Computed values

crystal & symmetry & case & method & substitution energy [eV] \\
\hline
Sc2ZrGa2 & P4/mbm, #127 & Si substituting for Ga (Si_{Ga}), site fraction 1/12 & HSE06 & -0.47 \\